| Crystal | Symmetry | Method | Volume per atom [Å^3/atom] |
|---|---|---|---|
| orthorhombic AlBaCuS3 | No. 63 | MACE-MPA-0 (machine-learned potential) | 20.7 |